Relaxed structures from a DFT study of Be on In's site at the In core of the perfect 60° dislocation in InP (F-43m)

They can include metastable forms and reference structures, such as a clean host or a free molecule. Learned potentials proposed many of the starting structures, and made any amorphous part.

The defect in the dipole's cell (BeIn287P288, charge +1), relaxed in r2SCAN:
576
Lattice="19.6787 -20.5315 -0.9592 23.5939 20.5315 0.4259 0 0 16.707" pbc="T T T"
P 23.956 -3.82 -0.072
In 19.057 -2.968 -0.081
In 26.373 -2.943 -0.068
P 16.708 -3.875 0.028
P 21.723 -7.243 0.116
P 29.095 -7.182 0.132
In 24.132 -6.386 0.083
P 31.583 -3.558 0.083
P 21.502 -17.535 0.214
In 23.961 -16.657 0.205
P 24.134 -14.089 0.224
In 26.581 -13.253 0.228
P 26.644 -10.666 0.188
In 21.783 -9.808 0.196
In 29.081 -9.796 0.213
In 16.91 -6.416 0.199
In 31.522 -6.212 0.186
P 11.422 -0.637 0.222
In 16.787 -16.684 0.274
P 16.947 -14.128 0.341
In 19.341 -13.24 0.263
P 19.383 -10.68 0.26
In 14.62 -9.852 0.395
P 14.554 -7.32 0.403
In 12.064 -3.088 0.435
In 34.207 -2.883 0.406
P 12.242 -10.714 0.539
In 9.826 -6.626 0.641
P 42.127 -0.465 0.588
In 37.442 0.434 0.615
P 34.978 -0.406 0.691
P 7.413 -7.344 0.77
P 9.807 -4.135 0.805
P 37.983 2.956 0.776
In 5.359 -2.937 0.937
P 30.969 3.29 0.875
In 33.369 4.07 0.916
In 35.844 7.299 0.89
P 33.433 6.576 1.006
P 6.033 -0.448 1.142
In 1.305 0.462 1.109
In 28.704 7.288 1.118
In 31.012 10.667 1.108
In 8.558 0.391 1.168
P 9.208 2.9 1.195
P 28.629 9.827 1.204
In 11.793 3.614 1.28
In 26.529 3.873 1.296
P 11.774 6.258 1.255
P 26.325 6.42 1.311
In 14.191 7.213 1.32
P 14.211 9.827 1.255
P 21.491 9.81 1.345
In 16.649 10.673 1.325
In 23.892 10.685 1.31
P 23.956 13.245 1.349
P 16.729 13.256 1.327
In 26.352 14.139 1.302
P 16.866 2.959 1.444
P 19.122 6.389 1.384
In 21.53 7.247 1.372
In 19.176 14.092 1.368
P 19.403 16.656 1.438
P 26.55 16.692 1.401
In 21.859 17.544 1.441
P 14.925 -0.546 1.467
P 24.163 2.973 1.46
In 19.279 3.826 1.474
In 17.273 0.411 1.627
P 22.176 -0.452 1.716
P 29.324 -0.395 1.68
In 24.546 0.44 1.701
In 31.381 0.991 1.864
P 20.287 -3.841 2.027
In 22.676 -2.978 1.989
P 27.693 -3.784 2.058
In 15.501 -2.996 2.097
In 30.133 -2.857 2.103
P 25.381 -7.234 2.183
In 20.495 -6.394 2.197
In 27.805 -6.364 2.2
In 20.338 -16.663 2.308
P 20.519 -14.103 2.347
In 22.936 -13.23 2.312
P 22.993 -10.662 2.286
P 30.279 -10.721 2.314
In 25.416 -9.81 2.268
P 18.113 -7.271 2.288
P 32.733 -7.158 2.299
P 17.918 -17.572 2.355
In 15.796 -13.239 2.436
In 18.189 -9.822 2.35
P 15.807 -10.698 2.472
In 13.364 -6.485 2.504
In 35.206 -6.385 2.452
P 13.221 -3.963 2.507
P 35.392 -3.807 2.505
In 11.046 -9.917 2.644
In 37.906 -2.992 2.569
P 11.018 -7.406 2.714
P 38.543 -0.481 2.7
In 40.995 0.429 2.682
In 33.961 0.7 2.792
In 6.287 -6.452 2.874
In 8.777 -3.175 2.919
In 36.9 3.921 2.862
P 6.38 -3.915 3.008
P 34.504 3.178 2.989
P 37.004 6.448 2.966
In 29.935 4.036 3.107
In 32.254 7.364 3.111
P 2.438 -0.431 3.195
In 4.905 0.465 3.226
P 32.218 9.881 3.185
P 9.521 -0.732 3.287
P 5.468 2.994 3.252
In 7.981 3.8 3.278
P 8.102 6.384 3.281
P 29.866 6.546 3.25
In 10.568 7.191 3.33
In 13.007 10.749 3.328
In 27.46 10.694 3.301
In 13.568 0.274 3.434
P 13.142 2.849 3.391
P 27.655 3.015 3.445
P 15.456 6.372 3.425
In 25.129 7.271 3.394
P 17.866 9.81 3.42
P 25.074 9.823 3.393
In 20.288 10.664 3.434
P 27.489 13.24 3.374
In 22.785 14.109 3.445
In 15.562 3.788 3.501
In 22.934 3.84 3.535
P 22.745 6.393 3.464
In 17.881 7.235 3.463
P 20.368 13.231 3.455
P 23.013 16.668 3.523
In 25.433 17.583 3.499
P 20.541 2.971 3.577
In 28.095 0.508 3.738
P 18.549 -0.451 3.757
P 25.771 -0.465 3.823
In 20.929 0.429 3.77
P 23.938 -3.842 4.104
In 19.058 -2.968 4.095
In 26.354 -2.98 4.11
P 16.71 -3.875 4.204
P 21.715 -7.253 4.292
P 29.093 -7.185 4.307
In 24.124 -6.403 4.26
P 31.578 -3.563 4.259
P 21.499 -17.537 4.393
In 16.772 -16.685 4.445
In 23.959 -16.658 4.382
P 24.132 -14.091 4.4
In 26.58 -13.255 4.404
In 19.336 -13.244 4.439
P 19.378 -10.685 4.435
P 26.643 -10.668 4.364
In 21.778 -9.816 4.372
In 29.08 -9.798 4.389
In 16.912 -6.416 4.376
In 31.521 -6.217 4.361
P 11.423 -0.633 4.399
P 16.94 -14.13 4.516
In 14.623 -9.852 4.572
P 14.555 -7.32 4.58
In 12.065 -3.084 4.614
In 34.199 -2.878 4.581
P 12.245 -10.713 4.717
In 9.829 -6.62 4.82
P 42.126 -0.465 4.764
P 34.941 -0.386 4.848
In 37.423 0.439 4.784
P 7.415 -7.336 4.948
P 37.961 2.961 4.943
P 9.807 -4.13 4.983
In 5.36 -2.938 5.113
In 33.432 4.064 5.122
In 35.851 7.3 5.07
P 31.071 3.194 5.239
P 33.436 6.571 5.191
P 6.033 -0.449 5.319
In 8.559 0.391 5.344
In 1.304 0.46 5.286
In 31.019 10.676 5.289
P 9.209 2.9 5.372
P 11.774 6.258 5.432
In 28.672 7.336 5.354
P 14.211 9.828 5.431
P 28.624 9.864 5.391
In 11.795 3.614 5.457
In 26.469 3.872 5.53
P 26.318 6.417 5.487
In 14.191 7.213 5.497
In 21.53 7.246 5.55
P 21.493 9.808 5.521
In 16.649 10.673 5.503
In 23.893 10.685 5.487
P 23.958 13.244 5.526
P 16.73 13.258 5.504
In 19.177 14.093 5.546
In 26.354 14.136 5.474
P 14.925 -0.546 5.644
P 16.869 2.959 5.619
P 24.12 2.958 5.649
In 19.284 3.825 5.648
P 19.123 6.388 5.56
P 19.403 16.657 5.614
P 26.552 16.689 5.575
In 21.86 17.543 5.619
In 17.273 0.411 5.804
P 22.167 -0.461 5.893
P 29.316 -0.425 5.873
In 24.538 0.426 5.877
P 20.281 -3.846 6.205
P 27.681 -3.804 6.237
In 22.67 -2.987 6.167
In 31.405 0.871 6.186
In 15.502 -2.996 6.273
In 30.124 -2.892 6.285
In 25.413 -9.819 6.445
P 25.376 -7.244 6.361
In 20.492 -6.399 6.374
In 27.8 -6.38 6.379
P 17.902 -17.57 6.53
In 20.327 -16.665 6.483
P 20.514 -14.105 6.523
In 22.932 -13.234 6.488
P 22.989 -10.668 6.463
P 30.279 -10.722 6.49
In 18.189 -9.824 6.528
P 18.111 -7.274 6.466
P 32.733 -7.159 6.475
In 15.797 -13.24 6.615
In 35.205 -6.382 6.627
P 15.807 -10.699 6.651
In 13.366 -6.485 6.681
P 13.222 -3.962 6.684
P 35.39 -3.801 6.677
In 37.906 -2.989 6.744
In 11.049 -9.915 6.822
P 11.019 -7.404 6.891
P 38.534 -0.475 6.868
In 40.988 0.43 6.853
In 34.021 0.684 7.011
In 6.289 -6.448 7.054
In 8.777 -3.172 7.097
In 36.921 3.918 7.055
P 37.005 6.446 7.147
P 6.38 -3.912 7.186
P 34.528 3.167 7.202
In 32.259 7.369 7.297
P 2.439 -0.436 7.371
In 4.905 0.462 7.403
P 5.469 2.991 7.428
In 29.924 4.044 7.375
P 29.868 6.552 7.441
P 32.22 9.883 7.365
P 9.522 -0.73 7.465
In 7.981 3.798 7.454
P 8.101 6.382 7.457
In 10.568 7.19 7.506
In 13.007 10.748 7.504
In 27.453 10.712 7.494
In 13.569 0.275 7.611
P 13.144 2.849 7.568
P 27.65 3.004 7.634
P 15.457 6.372 7.602
P 22.743 6.39 7.643
In 17.883 7.233 7.64
In 25.126 7.27 7.581
P 17.868 9.809 7.596
P 25.074 9.822 7.572
In 20.29 10.662 7.611
P 20.37 13.23 7.631
P 27.488 13.253 7.556
In 22.787 14.108 7.622
In 15.567 3.788 7.678
In 22.915 3.836 7.73
P 23.015 16.666 7.7
In 25.437 17.577 7.676
P 20.529 2.965 7.76
P 18.547 -0.454 7.934
In 20.927 0.424 7.949
In 28.078 0.491 7.927
P 25.758 -0.476 8.002
P 23.933 -3.848 8.282
In 19.056 -2.971 8.273
In 26.35 -2.991 8.29
In 24.121 -6.409 8.437
P 16.708 -3.877 8.381
P 31.578 -3.57 8.438
P 26.642 -10.671 8.541
P 21.712 -7.256 8.47
P 29.093 -7.191 8.485
In 31.521 -6.224 8.54
P 21.499 -17.538 8.563
In 16.771 -16.686 8.632
In 23.959 -16.659 8.556
P 24.132 -14.092 8.576
In 26.579 -13.257 8.581
In 19.335 -13.246 8.617
P 19.376 -10.687 8.614
In 21.777 -9.819 8.55
In 29.079 -9.803 8.566
In 16.911 -6.418 8.554
P 11.424 -0.632 8.577
P 16.94 -14.131 8.695
In 14.623 -9.854 8.751
P 14.555 -7.322 8.757
In 12.066 -3.084 8.791
In 34.204 -2.888 8.762
P 12.244 -10.715 8.895
P 42.122 -0.464 8.936
In 9.829 -6.62 8.998
In 37.449 0.437 8.974
P 7.415 -7.336 9.126
P 34.981 -0.407 9.058
P 37.96 2.961 9.144
P 9.808 -4.129 9.16
In 5.36 -2.939 9.292
In 33.428 4.061 9.325
In 35.849 7.298 9.252
P 33.435 6.569 9.374
P 6.033 -0.45 9.496
In 8.558 0.39 9.522
In 1.302 0.46 9.459
P 9.209 2.899 9.549
P 31.064 3.207 9.494
In 31.019 10.676 9.471
In 11.795 3.614 9.633
P 11.774 6.257 9.608
In 28.672 7.336 9.554
P 14.211 9.827 9.608
P 28.624 9.864 9.573
In 26.478 3.869 9.732
P 19.124 6.387 9.739
P 26.318 6.413 9.667
In 14.191 7.213 9.673
In 21.532 7.244 9.731
P 21.494 9.807 9.699
In 16.648 10.674 9.677
In 23.894 10.684 9.668
P 23.958 13.243 9.704
P 16.729 13.258 9.678
In 19.176 14.093 9.72
In 26.355 14.132 9.663
P 14.925 -0.546 9.821
P 16.871 2.959 9.8
P 24.126 2.957 9.833
In 19.286 3.824 9.836
P 19.403 16.658 9.788
P 26.552 16.687 9.757
In 21.86 17.544 9.793
In 17.273 0.411 9.982
P 22.168 -0.462 10.072
P 29.31 -0.432 10.053
In 24.539 0.424 10.062
In 22.67 -2.988 10.346
In 31.409 0.852 10.339
P 20.281 -3.847 10.382
P 27.68 -3.807 10.415
P 25.375 -7.245 10.538
In 15.502 -2.997 10.451
In 30.123 -2.897 10.463
P 22.99 -10.668 10.64
In 25.413 -9.819 10.623
P 18.11 -7.275 10.644
In 20.491 -6.4 10.552
In 27.8 -6.383 10.556
P 17.918 -17.574 10.704
In 20.338 -16.664 10.658
P 20.517 -14.105 10.7
In 22.934 -13.234 10.665
P 30.278 -10.723 10.669
In 18.187 -9.826 10.706
P 32.732 -7.161 10.655
In 15.793 -13.243 10.794
P 15.805 -10.702 10.83
In 35.205 -6.388 10.805
In 13.365 -6.486 10.858
P 13.222 -3.963 10.861
P 35.394 -3.81 10.857
In 37.908 -2.993 10.922
In 11.047 -9.917 11
In 40.998 0.427 11.035
P 11.018 -7.406 11.069
P 38.547 -0.483 11.056
In 6.287 -6.454 11.234
In 34.017 0.684 11.194
In 8.776 -3.176 11.275
In 36.889 3.915 11.251
P 37 6.443 11.329
P 6.379 -3.917 11.364
P 34.489 3.172 11.424
P 2.437 -0.431 11.545
In 32.251 7.364 11.484
P 32.218 9.881 11.544
P 9.52 -0.733 11.643
In 4.904 0.464 11.578
P 5.468 2.993 11.604
In 7.98 3.799 11.631
P 8.101 6.383 11.634
P 29.864 6.546 11.632
P 13.141 2.847 11.745
In 29.949 4.03 11.673
In 10.567 7.19 11.684
In 13.006 10.747 11.682
In 27.464 10.686 11.692
P 27.491 13.234 11.74
In 13.567 0.273 11.789
P 27.657 3.006 11.829
P 15.455 6.372 11.778
P 22.748 6.39 11.822
In 17.881 7.234 11.816
In 25.134 7.269 11.767
P 17.866 9.81 11.772
P 25.075 9.82 11.751
In 20.288 10.664 11.787
P 20.368 13.231 11.806
In 22.784 14.109 11.798
P 20.547 2.971 11.944
In 15.562 3.787 11.854
In 22.943 3.836 11.926
P 23.013 16.668 11.876
In 25.433 17.583 11.852
P 18.549 -0.451 12.112
In 20.929 0.428 12.127
In 28.093 0.499 12.121
P 25.768 -0.471 12.182
P 23.936 -3.844 12.459
In 19.057 -2.969 12.451
In 26.353 -2.985 12.468
P 21.714 -7.254 12.647
In 24.123 -6.405 12.615
P 16.709 -3.876 12.559
P 31.579 -3.566 12.616
P 21.503 -17.536 12.743
In 23.961 -16.658 12.734
P 26.643 -10.668 12.719
In 21.779 -9.816 12.727
In 29.08 -9.799 12.744
P 29.093 -7.186 12.664
In 16.911 -6.417 12.732
In 31.52 -6.219 12.719
In 16.787 -16.686 12.801
P 24.133 -14.09 12.754
In 26.58 -13.255 12.758
In 19.339 -13.244 12.793
P 19.379 -10.685 12.79
P 11.422 -0.637 12.754
P 16.944 -14.13 12.871
In 14.621 -9.853 12.929
P 14.554 -7.321 12.934
In 34.203 -2.889 12.936
In 12.064 -3.088 12.968
P 12.243 -10.714 13.074
P 42.129 -0.466 13.117
In 9.826 -6.626 13.176
P 34.973 -0.412 13.238
In 37.443 0.431 13.154
P 7.413 -7.345 13.304
P 9.806 -4.135 13.338
P 37.984 2.952 13.306
In 35.845 7.3 13.431
In 5.359 -2.937 13.468
In 33.351 4.077 13.546
In 1.306 0.462 13.638
P 33.433 6.583 13.561
P 6.032 -0.448 13.672
In 8.557 0.39 13.699
P 9.208 2.899 13.725
In 31.013 10.665 13.653
In 11.793 3.614 13.81
P 11.773 6.257 13.785
P 26.325 6.412 13.844
In 14.19 7.212 13.85
In 28.711 7.271 13.798
P 14.21 9.827 13.786
P 28.633 9.815 13.767
In 23.892 10.684 13.844
In 26.352 14.139 13.833
P 30.939 3.414 13.923
P 19.122 6.388 13.914
In 21.53 7.246 13.905
P 21.491 9.809 13.875
In 16.648 10.672 13.855
P 23.956 13.244 13.879
P 16.729 13.255 13.856
In 19.176 14.091 13.898
P 26.55 16.692 13.931
P 14.923 -0.55 13.999
P 16.866 2.957 13.974
P 24.175 2.973 14.026
In 19.279 3.824 14.006
In 26.55 3.869 13.972
P 19.404 16.655 13.966
In 21.86 17.543 13.971
P 22.174 -0.454 14.248
P 29.345 -0.385 14.245
In 17.271 0.409 14.159
In 24.545 0.438 14.238
In 22.676 -2.979 14.523
P 20.286 -3.841 14.559
P 27.695 -3.785 14.591
In 15.498 -3.001 14.628
In 30.136 -2.854 14.638
In 31.356 1.036 14.593
P 25.381 -7.234 14.715
In 20.496 -6.395 14.729
In 27.805 -6.364 14.734
In 20.339 -16.662 14.836
In 22.936 -13.23 14.842
P 22.993 -10.662 14.817
P 30.279 -10.721 14.846
In 25.416 -9.81 14.8
P 18.114 -7.271 14.82
P 32.733 -7.159 14.831
P 17.919 -17.571 14.883
P 20.519 -14.102 14.877
In 18.191 -9.822 14.882
In 15.8 -13.238 14.969
P 15.81 -10.697 15.005
In 13.354 -6.498 15.034
In 35.206 -6.388 14.982
P 13.218 -3.973 15.037
P 35.393 -3.811 15.033
In 37.907 -2.994 15.099
In 11.02 -9.946 15.176
P 11.008 -7.428 15.245
P 38.552 -0.485 15.231
In 41 0.429 15.211
In 6.287 -6.451 15.407
In 33.979 0.677 15.359
In 36.928 3.919 15.405
P 6.378 -3.914 15.539
In 8.776 -3.175 15.451
P 37.011 6.446 15.5
P 34.549 3.154 15.555
P 2.438 -0.431 15.725
In 32.16 7.298 15.655
P 32.194 9.828 15.719
P 9.52 -0.732 15.818
In 4.905 0.464 15.756
P 5.469 2.993 15.782
In 7.981 3.8 15.808
Be 29.907 4.071 15.8
P 29.859 6.258 15.812
P 8.102 6.384 15.812
In 27.459 10.705 15.847
P 13.141 2.848 15.922
In 10.568 7.191 15.861
In 25.132 7.268 15.933
P 17.866 9.81 15.949
P 25.074 9.823 15.924
In 13.007 10.749 15.859
P 27.487 13.248 15.91
In 13.567 0.274 15.965
P 27.932 3.155 15.994
In 15.562 3.788 16.031
P 15.455 6.372 15.955
P 22.744 6.392 15.996
In 17.881 7.234 15.993
In 20.288 10.663 15.964
P 20.368 13.23 15.984
In 22.785 14.109 15.975
In 25.433 17.583 16.029
P 20.533 2.969 16.112
In 22.922 3.837 16.081
P 23.013 16.668 16.054
P 18.549 -0.451 16.288
In 20.929 0.428 16.302
In 28.102 0.614 16.273
P 25.799 -0.42 16.354
